DFT results

compound	case	method	remark	segregation energy at the most stable site, relative to the most stable site in bulk W (negative = bound) [eV]
B at the Σ11 (113)[1-10] symmetric tilt grain boundary in bcc W	1.0 solute atoms per nm²	r²SCAN	this method missed its lab check	-4.48